Computed values

HSE run on thallium antimony disulfide (TlSbS2) (P2_1/m) finished: calculated band-gap energy = 1.45 eV [lab value: TlSbS2 (P-1): band gap 1.54 eV (300 K, indirect, electroabsorption)]